DFT results

According to DFT (r2SCAN), a (110) film of ThAu2In (about 12 Å thick, with Pd for the outermost Au) has a work function of 3.24 eV.

At the DFT (PBEsol) level, ThCr2Si2-type TbFe2Ge2 (100) (7.9 Å film) shows a work function of 4.18 eV.

At the hybrid DFT (HSE06) level, the (001) surface of Nb2B3 [Cmcm] (4.7 Å film) shows a work function of 4.46 eV.

According to mBEEF, tetragonal Pt8Te (001) [I4/mmm] (4.0 Å film) has a work function of 5.53 eV.

According to hybrid DFT (HSE06), the (110) surface of Pd2Au6Al [C2/m] (11.6 Å film) has a work function of 4.76 eV.

According to DFT (r2SCAN), tetragonal ScHfN2 (110) [P4/mmm] (6.7 Å film) has a work function of 1.93 eV.

According to vdW-DF-cx, a (100) film of LaZnAs2 (about 8 Å thick (on the ordered crystal's own axes)) has a work function of 3.94 eV.

At the BEEF-vdW level, the (11-20) surface of Ta2RuCoSi2 [R-3m] (3.9 Å film) shows a work function of 4.24 eV.

At the AM05 level, a (11-20)-oriented surface of hematite (Fe2O3) (9.4 Å film) shows a work function of 5.63 eV. Measurements on Fe2O3 (R-3c) find a work function of 5.4 eV.

According to DFT (r2SCAN), tetragonal CeRu2P2 (100) [I4/mmm] (8.0 Å film) has a work function of 3.82 eV.

According to DFT (PBEsol), the (100) surface of RhNi4Cu4 [I4/mmm] (7.6 Å film) has a work function of 4.60 eV.

At the WC level, orthorhombic BaCa2Au2 (110) [Cmc21] (8.3 Å film) shows a work function of 2.55 eV.

At the HISS level, a (110) film of ZrTiCu (about 9 Å thick) shows a work function of 4.06 eV.

At the DFT (PBEsol) level, cubic TaPtAl (110) [F-43m] (6.4 Å film) shows a work function of 4.45 eV.

At the DFT (PBEsol) level, rhombohedral Pd2AgSn4 (10-11) [R-3m] (7.5 Å film) shows a work function of 4.28 eV.

At the HSE12+SOC level, tetragonal TiWCr2N2 (110) [P4mm] (8.3 Å film) shows a work function of 3.80 eV.